Calculated properties

formula; symmetry; system; functional; remark; result
(-111)-oriented monoclinic HfO2 after surface hydroxylation (2.3 × 10¹⁴ terminal and 2.3 × 10¹⁴ bridging OH groups/cm²); -; "N atom (in C4H12NSi; bonded to 2 C and Si, and to Hf of the surface) of the adsorbed product of the step O-H* + SiMe2(NMe2)2 → O-SiMe2(NMe2)* + HNMe2, adsorbate coverage of 0.76 per nm²"; r²SCAN on r²SCAN+rVV10 geometries; the product may have lower forms; "ground-state Bader charge of N -1.48 e; Bader charge of N with the core hole (hole charge included) -1.31 e; extra electrons in the adsorbate's Bader volumes with the core hole relative to the ground state (overestimate of charge transfer) 0.18"
amorphous InGaZnO4 of low density (4.75 g/cm³); -; "Ga atom (neighbours O at 1.87, 1.90 and 1.92 Å; nearest metal Ga at 2.81 Å; 1.77 Å from the defect) with the most spin in its sphere at an O vacancy (charge +1; the missing O was bonded to 1 Ga and 2 Zn; nearest metals Ga at 1.8 Å, Zn at 2.6 Å, Zn at 2.8 Å, In at 3.0 Å and Ga at 3.7 Å)"; LAK on r²SCAN geometries; "not checked against measurements; a learned potential made the glass; the isotropic part lacks core polarization; this form is never the stable one in HSE06"; "isotropic hyperfine coupling a_iso of gallium-69 3031 MHz; smallest-magnitude principal value of the ⁶⁹Ga hyperfine tensor 2955 MHz; principal value of A(⁶⁹Ga) with the second-largest magnitude 2956 MHz; gallium-69 principal hyperfine parameter A of largest magnitude 3181 MHz"
methylated amorphous SiO2 with 2.8 Si-CH3/nm² and 1.4 OH/nm² (model of SiOCH); -; "reaction O-[C4H12NSi]* + Hf(NMe2)4 → O-Hf(NMe2)3* + [C4H12NSi]NMe2 (Hf(NMe2)4 = tetrakis(dimethylamido)hafnium) at a full inhibitor layer of bis(dimethylamino)dimethylsilane (bound by SiMe2(NMe2)2 + H* → SiC4H12N* + C2H7N; 0.7 per nm²), A = 1.45 nm², P = 10 Pa"; transition-state theory on rev-vdW-DF2//r²SCAN+rVV10; "not checked against measurements; one patch of a glass that a learned potential made; the slab may have a lower form; with estimated vibrations"; decadic logarithm of the rate coefficient in s⁻¹ for reaction out of the adsorbed state at 250 °C -11.0
diamond cubic elemental silicon; No. 227; (Cl_i + S_Si) complex, charge +1, Cs symmetry, atom: the defect's Cl, with 1 Si as neighbours; r²SCAN; -; "Einstein frequency along the stiffest axis (all other atoms fixed) 450 cm⁻¹; Einstein-oscillator wavenumber ν̃_E for one atom vibrating along its second-stiffest axis in an otherwise rigid lattice 68 cm⁻¹; lowest vibrational wavenumber from the single-atom partial Hessian (all other atoms frozen) 67 cm⁻¹"
bare Cu(111); -; "C atom (in CH3; bonded to 3 H, and to 3 Cu of the surface) of reacted ZnMe2 (split into CH3Zn (on Cu) and CH3 (on Cu)), coverage 1.14 per nm²"; r²SCAN ΔSCF on r²SCAN+rVV10 geometries; "not checked against measurements; other products may be lower"; "core-level C 1s binding-energy shift (relative to C bonded to 3 H and Zn in gaseous ZnMe2, after adding the adsorbate-free surface's work function) -1.12 eV; initial-state part of the C 1s shift (relative to C bonded to 3 H and Zn in gaseous ZnMe2, after adding the adsorbate-free surface's work function) 2.02 eV; final-state (screening) part of the C 1s shift (relative to C bonded to 3 H and Zn in gaseous ZnMe2, after adding the adsorbate-free surface's work function) -3.14 eV"
clean Mo(110); -; inhibitor layer of acetone (bound by acetone → C3H5O* + ½ H2), 1.54 nm² surface unit cell; RPBE//r²SCAN+rVV10; r2SCAN+rVV10 missed its lab check on layers' densities and losses; "differential reaction energy per molecule between coverages of 3.9 and 4.6 nm⁻² 1.45 eV; differential reaction energy per molecule between coverages of 4.6 and 5.2 nm⁻² 1.55 eV"
step H2* + Cl* → HCl* + H* on the (0001) facet of Ru; -; -; harmonic transition-state theory on RPBE//rev-vdW-DF2; "probably too high; only an estimate, as no saddle converged"; "common logarithm of the rate constant of the forward reaction in s⁻¹ per site, at 200 °C and unit coverages 1.9; common logarithm of the rate constant of the forward reaction in s⁻¹ per site, at 300 °C and unit coverages 4.1; common logarithm of the rate constant of the forward reaction in s⁻¹ per site, at 400 °C and unit coverages 5.6; log10 k_b (s⁻¹ per site, unit coverages) at 300 °C 13.1"